Crystal; Case; Method; Remark; Energy relative to N on the surface [eV]
nitrogen interstitial in the subsurface region of tetragonal MoSi2(112) (Si-terminated); the most weakly bound atom of an adsorbed layer of 4.8 N atoms/nm² (4 per cell), with the others left on the surface, most stable site 2.15 to 4.3 Å deep; r²SCAN+rVV10 on rescaled rev-vdW-DF2 geometries; the same calculation in rev-vdW-DF2 missed its lab check on pure metals; 3.10
subsurface N interstitial in W(110); the most weakly bound atom of an adsorbed layer of 5.3 N atoms/nm² (3 per cell), with the others left on the surface, most stable site up to 2.15 Å deep; BEEF-vdW on rescaled rev-vdW-DF2 geometries; the same calculation in rev-vdW-DF2 missed its lab check on pure metals; 2.03
subsurface N interstitial in Mo(110); the most weakly bound atom of an adsorbed layer of 5.3 N atoms/nm² (3 per cell), with the others left on the surface, most stable site 2.15 to 4.3 Å deep; RPBE on rescaled rev-vdW-DF2 geometries; the same calculation in rev-vdW-DF2 missed its lab check on pure metals; 1.78
subsurface interstitial N under the Al-terminated θ-CuAl2(001) surface; the most weakly bound atom of an adsorbed layer of 9.6 N atoms/nm² (7 per cell), with the others left on the surface, most stable site up to 2.15 Å deep; RPBE on rescaled rev-vdW-DF2 geometries; "the same calculation in rev-vdW-DF2 missed its lab check on pure metals; the layer reconstructs the surface, and other reconstructions may be lower; a whole plane shifted sideways, so it may depend on the slab's size; metastable, as a structure with another adatom moved lies lower; reference state: metastable, as a structure with another adatom moved lies lower"; -0.56